* Al₅PAs₂Sb₂ (space group R3m): rev-vdW-DF2 directionally averaged hole effective mass (harmonic mean) 0.237 m₀
* InGa₃Al₂P₆ (space group C222): r²SCAN directionally averaged hole effective mass (harmonic mean) 0.312 m₀
* Cd2Mg2SeTe3 (space group R3m): r²SCAN directionally averaged hole effective mass (harmonic mean) 0.358 m₀
* LiInSSe (space group I2₁2₁2₁): r²SCAN directionally averaged hole effective mass (harmonic mean) 0.545 m₀, shear modulus (VRH average) 16.59 GPa, Young's modulus E in the Hill approximation 43.34 GPa, Poisson's ratio (Hill) 0.306, polycrystalline P-wave velocity 3.880 km/s
* CsLaTe2 (space group R3m): r²SCAN directionally averaged hole effective mass (harmonic mean) 0.650 m₀
* ScGa₃Al₄N₈ (space group P3m1): LDA directionally averaged hole effective mass (harmonic mean) 0.753 m₀
* NbOIBr₂ (space group C2): r2SCAN+D3(BJ) directionally averaged hole effective mass (harmonic mean) 1.697 m₀
* Al₂Ga₂PAsSb₂ (space group Amm2): TM (remark: doubtful: the cell isn't fully relaxed) directionally averaged hole effective mass (harmonic mean) 0.167 m₀